| crystal | space group | case | functional | m$_e$* [m0] |
|---|---|---|---|---|
| ordered Sn$_{0.2}$Si$_{0.8}$C | I$\bar{4}$m2 | -1.5% (100) biaxial strain | GFN1-xTB (tight binding) | 0.44 |
| cubic AlLaO$_3$ | - | - | r2SCAN+D3(BJ)-ATM+SOC | 0.55 |